r2SCAN run on Ba₂Hf₃S₈ (C2/m, monoclinic) finished: mean Ba–neighbor distance (6 nearest neighbors) = 3.118 Å